Simulation summary

MACE-MPA-0 (machine-learned potential) run on C4MoSi3 (P3m1) finished: arithmetic mean of the Voigt and Reuss shear moduli = 116.7 GPa, VRH Young's modulus = 290.5 GPa, elastic stiffness constant C11 = 360.7 GPa, elastic stiffness constant C12 = 99.86 GPa, elastic stiffness constant C13 = 100.1 GPa, elastic stiffness constant C33 = 388.4 GPa